Simulation summary

When the first intermediate in the aqueous cleavage of the In-O bond of In(OH)2(H2O)-OZn(OH)(H2O)2 (a cluster model of an oxide of In, Ga, Zn or Sn, such as IGZO or ITO) by HF (3 further explicit waters, etchant at 1 mol/L, a path on which the metal first binds the new group; at this point: with the bond whole and a new group other than water on the metal) is calculated with ωB97M-V/SMD//B3LYP-D4, the WBI of the In–O bond to the leaving group is 0.38, the IAO-derived charge of the indium center is 1.60 e, the IAO partial charge of the leaving oxygen atom is -0.98 e and the new-bond In–F Wiberg index is 0.44.